rev-vdW-DF2 run on reaction CH4* → CH3* + H* on Al-terminated θ-CuAl2(001) precovered with 8.2 CH3 per nm², A = 1.46 nm² (remark: this method missed its lab check on clean surfaces' barriers; the surface itself rearranges) finished: E_a from the adsorbed reactant = 2.51 eV, transition-state level on the energy profile, with the gas-phase reactant as zero = 2.38 eV, transition-state energy relative to that on the clean surface, both referenced to the gas phase = 1.07 eV
transition-state theory on rev-vdW-DF2//r2SCAN+rVV10 (no better than guessing on published processes) run on bare Cu(111) vs. methylated a-SiO₂ as a SiOCH model (2.8 nm⁻² Si-CH₃, 1.4 nm⁻² OH), initial uptake of HfI4 with no inhibitor, under 10 Pa of precursor (remark: this method missed its lab check on sticking probabilities; first steps on ideal surfaces, not a film's selectivity; one patch of a glass that a learned potential made; the slab may have a lower form; this approach missed its lab check on selectivity; uptake on Cu(111) may be too high) finished: log10 of the relative uptake rate on Cu(111) versus SiOCH at 150 °C = 1.1, log10 of the relative uptake rate on Cu(111) versus SiOCH at 250 °C = 1.9, log10 of the relative uptake rate on Cu(111) versus SiOCH at 350 °C = 1.5